- subsurface interstitial S under the Pd(111) surface, 1.7 S atoms/nm², most stable site up to 2.15 Å deep: r2SCAN+rVV10 on rescaled rev-vdW-DF2 geometries (remark: the same calculation in rev-vdW-DF2 missed its lab check on pure metals; a host atom moved far off its site) S absorption energy relative to H₂S(g) − H₂(g) (negative if exothermic) -0.73 eV, relative energy vs. surface S 1.28 eV
- hydrogen interstitial in the subsurface region of Ru(10-11), 1.5 × 10¹⁴ H atoms/cm², most stable position in the 2.15–4.3 Å depth range: rev-vdW-DF2 absorption energy of H relative to ½ H₂(g) (negative = exothermic) 0.34 eV
- atomic phosphorus occupying a subsurface interstice of the stepped Ir(211) facet, 1.4 P/nm², most stable site at depth ≤ 2.15 Å: rev-vdW-DF2 (remark: this method missed its lab check on pure metals; a host atom moved far off its site; metastable, as a structure with a displaced host atom lies lower) E_abs = E(host + P) − E(host) − [E(PH₃, gas) − 3/2 E(H₂, gas)] -0.05 eV, relative energy vs. surface P 2.76 eV